BaSrHfGeO6 (space group F-43m, #216) | r2SCAN | heat of formation -3.1 eV atom⁻¹
Hf2ZrCr2N5 (space group R3m) | TPSS (remark: doubtful: it includes the strain energy of another functional's geometry) | heat of formation -1.3 eV atom⁻¹
BAl3N4 (space group P-43m, #215) | PBE | min. optical phonon freq. at Γ (imag. as negative) 333.9 1/cm | average electronic part of the relative permittivity 4.855
CdZn2O3 (space group R3, #146), P = 5 GPa | PBEsol | lattice parameter a 5.721 Å | c 16.12 Å | crystal density 6.348 g/cm³ | mean NN distance 1.980 Å | mean distance d_avg of the 4 nearest atoms from the Cd site 2.152 Å
FeNiB2 (space group Pmn2_1, #31), (001)-plane biaxial strain: -1% | LDA | maximum first-shell bond length around boron 2.133 Å | perpendicular strain ε⊥ along the (001) normal 0.858 %
TaW2MoP4 (space group Amm2) | PET-OMat-S (machine-learned potential) | atomic volume 15 A^3/atom
ordered SnSe0.5Te0.5 (space group Cm, #8), -1.5% uniaxial strain parallel to [001] | PBEsol | maximum first-shell bond length around tellurium 3.216 Å | average transverse strain 0.483 %
wurtzite InSb (space group P6_3mc, #186), (0001)-plane biaxial strain: +2% | r2SCAN | min. optical phonon freq. at Γ (imag. as negative) 31.90 1/cm